First-principles data

1. V5B2HSe [I4/mcm]: DFT-r2SCAN net magnetization 0.00 μ_B/atom